{"formula": "USbS", "sg": "P4/nmm", "case": "(100) surface, 8.0 Å film", "xc": "DFT (LDA)", "calculated band gap [eV]": 0.00}
{"formula": "Zn3S2Se", "sg": "#186", "case": "Te_S center (site 1 of 2), 1 of 16 replaced", "xc": "DFT (r2SCAN)", "lattice constant a [Å]": 3.892, "lattice constant c [Å]": 19.18, "mean distance from the doped site to its 4 nearest neighbours [Å]": 2.560, "change in volume per atom [%]": 1.687}
{"formula": "Ca8PtIn2", "sg": "#12", "case": "(001)-oriented surface, film thickness 20.2 Å", "xc": "DFT (r2SCAN)", "calculated band gap [eV]": 0.00}
{"formula": "Rh3CuZn2", "sg": "Cmmm", "case": "(010) surface, 18.9 Å film", "xc": "WC", "remark": "doubtful", "work function [eV]": 4.82}
{"formula": "PbHfO3", "sg": "P-1", "case": "F substituting for O (next to 3 Hf), 1 in 18", "xc": "SevenNet-l3i5 (machine-learned potential)", "substitution energy [eV]": 0.08}
{"formula": "Pt3Ti2NiAl9", "sg": "#146", "xc": "SevenNet-l3i5 (machine-learned potential)", "shear modulus (Hill average) [GPa]": 30.82, "Young's modulus (Hill average) [GPa]": 84.17, "highest zone-centre vibration of the computed cell [cm⁻¹]": 359.6, "energy of mixing from PtNiAl3 and PtTiAl3 in the P3m1 structure [meV/atom]": 25.74, "Poisson's ratio (Hill average)": 0.365, "longitudinal speed of sound in a polycrystal [km/s]": 4.695}
{"formula": "AuCu7", "sg": "#225", "case": "Cu_Au^× center, 32-atom simulation cell", "xc": "DFT (r2SCAN)", "mean outward shift of the defect site's first shell of neighbours [Å]": -0.058, "largest shift of a host atom [Å]": 0.058}
{"formula": "Sr2Pt4Si3", "sg": "#119", "xc": "DFT (PBEsol)", "volume [Å³/atom]": 19.1}
{"formula": "IrAl3", "sg": "P63/mmc", "case": "(0001) surface, 3.9 Å film", "xc": "DFT (PBEsol)", "work function [eV]": 3.53}
{"formula": "MnSbS2Cl", "sg": "Pnma", "case": "Se substituting for S (5-fold site), 1 in 16", "xc": "SOGGA11", "remark": "not the ground state", "net spin moment of the cell [μB]": 40, "largest spin moment on one atom [μB]": 4.430}
{"formula": "Ti3V2CN4", "sg": "#107", "case": "Vac_Ti^× center (site 3 of 3), 50-atom simulation cell", "xc": "r²SCAN+D3(BJ)-ATM", "density of states within about 0.4 eV of the Fermi level [states/eV per atom]": 0.485}
{"formula": "Ni2SiO4 (nickel(II) orthosilicate)", "sg": "#227", "case": "P_Ni center, 1 of 8 replaced", "xc": "DFT (r2SCAN)", "calculated widest gap near the Fermi level [eV]": 1.219, "calculated gap between filled and empty levels [eV]": 1.219}